With r2SCAN+rVV10, we obtain for amorphous 56HfO2–29.7TiO2–10.3Al2O3–4Y2O3 (mol%) (remark: a learned potential made the glass) a mass density of 6.939 g cm⁻³, a Young's modulus E of 141 GPa, an average cation coordination number of 5.99, an average distance between bonded atoms of 2.043 Å and a formation energy E_f of -3.56 eV per atom.
With r2SCAN+rVV10, we obtain for a-Ge29Te41S23Se7 (remark: a learned potential made the glass) a mass density of 4.534 g cm⁻³, a Young's modulus E of 21.0 GPa, a mean coordination number ⟨r⟩ of 2.60, an average distance between bonded atoms of 2.489 Å and a formation energy E_f of -0.0842 eV per atom.
With r2SCAN+rVV10, we obtain for a-As39Ge17Sb11Se33 (remark: a learned potential made the glass) a mass density of 4.862 g cm⁻³, a Young's modulus E of 27.2 GPa, a mean coordination number ⟨r⟩ of 2.86, an average distance between bonded atoms of 2.501 Å and a formation energy E_f of -0.0283 eV per atom.
With r2SCAN+rVV10, we obtain for a-Si0.61Y0.39O1.078N0.484 (remark: a learned potential made the glass) a mass density of 3.784 g cm⁻³, a Young's modulus E of 114 GPa, an average cation coordination number of 4.91, an average distance between bonded atoms of 2.012 Å and a formation energy E_f of -2.70 eV per atom.
Calculations on amorphous 41.8In2O3–58.2ZnO (mol%) with r2SCAN+rVV10 (remark: a learned potential made the glass) yield a mass density of 6.395 g cm⁻³, a Young's modulus E of 98.8 GPa, an average cation coordination number of 5.00, an average distance between bonded atoms of 2.099 Å and a formation energy E_f of -1.67 eV per atom.
Calculations on a-Si25Se61S14 with r2SCAN+rVV10 (remark: a learned potential made the glass) yield a mass density of 3.218 g cm⁻³, a Young's modulus E of 12.5 GPa, a mean coordination number ⟨r⟩ of 2.50, an average distance between bonded atoms of 2.270 Å and a formation energy E_f of -0.335 eV per atom.
With r2SCAN+rVV10, we obtain for amorphous Hf59Si22Al19 oxide (remark: a learned potential made the glass) a mass density of 6.779 g cm⁻³, a Young's modulus E of 131 GPa, an average cation coordination number of 5.44, an average distance between bonded atoms of 1.984 Å and a formation energy E_f of -3.44 eV per atom.
With r2SCAN+rVV10, we obtain for amorphous 32.3Al2O3–25.2B2O3–31.5SiO2–11ZnO (mol%) (remark: a learned potential made the glass) a mass density of 2.606 g cm⁻³, a Young's modulus E of 85.6 GPa, an average cation coordination number of 3.88, an average distance between bonded atoms of 1.669 Å and a formation energy E_f of -2.83 eV per atom.